Calculated properties

crystal, symmetry, system, theory, result
Cu4CoNiSn2, Amm2, -, DFT (LDA), cell volume per atom 12.9 Å³/atom
Zn3HgS4, Pm, under 1.5 GPa, PBE0@PBE, calculated energy band gap 3.04 eV